Calculated properties

Ta4Pd (space group Fmmm) / PBEsol / density of states within about 0.2 eV of the Fermi level: 1.054 states/eV per atom
HfSe (space group P6_3/mmc, No. 194) / HSE03 / density of states within about 0.2 eV of the Fermi level: 0.211 states/eV per atom